Ru3HgC [Pm-3m, No. 221], -3% uniaxial strain along [110] by rev-vdW-DF2 (remark: doubtful) -> net spin moment 0.00 μB per atom
LuTaO4 [P-4m2, No. 115] by DFT-LDA -> directionally averaged hole effective mass (harmonic mean) 1.275 m_0